Computed values

the first intermediate in the aqueous cleavage of the Ge-O bond of Ge(OH)3-OH by H3PO4, 3 further explicit waters, etchant at 1 mol/L, associative path; at this point: adduct
functional: ωB97M-V/SMD//B3LYP-D4
Ge-O Wiberg bond order (bond to the leaving group): 0.66
intrinsic atomic orbital charge on the central Ge: 1.76 e
intrinsic atomic orbital charge on the leaving O: -0.85 e

gaseous Si(CF3)Cl3⁻, doublet, anion of: trichloro(trifluoromethyl)silane
functional: ωB97X-D3(BJ)
lowest Hirshfeld spin population on one Cl atom: 0.05
highest Hirshfeld spin population on one Cl atom: 0.19

the reaction SiCl3N(CH3)2* → SiCl2N(CH3)2* + Cl* on Ni/Si-terminated NiSi(111)
functional: r2SCAN+rVV10//rev-vdW-DF2
remark: the same calculation in rev-vdW-DF2 missed its lab check; the saddle is mainly another motion than the bond's breaking
activation barrier from the adsorbed reactant: 0.39 eV
energy of the transition state relative to the gas-phase reactant: -0.48 eV

gaseous WOCl4(NCMe), name: (acetonitrile)tetrachlorooxotungsten
functional: ωB97M-V//ωB97X-D3(BJ)
Cl 3p share of the orbital emptied by vertical ionization: 100 %
root-mean-square radius of the orbital emptied by vertical ionization: 2.5 Å

amorphous SiO2 with 4.1 OH groups/nm², surface O atom (bonded to H and Si, and to B of the adsorbate; donating an H bond to O; 0.2 Å below the adsorbate-free surface's top heavy atom) beside intact adsorbed BF3, areal coverage of 0.69 per square nanometer
functional: r2SCAN ΔSCF on r2SCAN+rVV10 geometries
remark: its lab check passed, but had no case like this; one small patch, and a learned potential made the glass; the surface is metastable, as it has a lower form; at best metastable, as a reacted form is lower
core-level O 1s binding energy (from the vacuum level of the adsorbate-free surface, calibrated to one measured line): 539.81 eV
core-level O 1s binding-energy shift (relative to the substrate's own line): 1.61 eV
initial-state part of the O 1s shift (relative to the substrate's own line): 1.19 eV
final-state (screening) part of the O 1s shift (relative to the substrate's own line): 0.42 eV

substitutional Al_Ta in the a-HfO2-based stack between TaN(001) electrodes, O excess 4.8 nm⁻², electrode surface layer at interface 1, local coordination 5×N + 1×O, areal concentration 8.0×10¹³ cm⁻²
functional: r2SCAN
remark: one site in one model
length of the Al atom's shortest bond, to O: 1.78 Å
Bader charge of the Al atom: 2.53 e

beta-Si3N4 [P63/m], interstitial O, net spin 1 μB at charge -1 and 0 μB at charge -2
functional: HISS + one-dimensional multiphonon theory with HSE06 coupling
remark: one charge is never the lowest (negative U); the carrier changes its orbital on the way; one vibration describes it poorly; depends on where the coupling is taken; such values missed their lab check badly, and real capture can be far faster
direct multiphonon capture cross-section at 300 K (electron capture at charge -1): 3.1e-24 cm²

cleavage of the Ge–Si bond by HF in water for the GeH2(SiH3)-SiH3 cluster model of SiGe, microsolvated by 3 additional H2O, c(etchant) = 1 mol/L, direct path without an adduct
functional: ωB97M-V/C-PCM//B3LYP-D4
remark: this method missed its lab check; ωB97M-V's barriers for Ge and SiGe are far above those from measured etch rates
Gibbs energy barrier at 25 °C (largest rise from the reactants or any minimum reached first): 182.8 kJ/mol
log10 of the Eyring rate per bond in s⁻¹ (25 °C, 1 mol/L of etchant): -19.2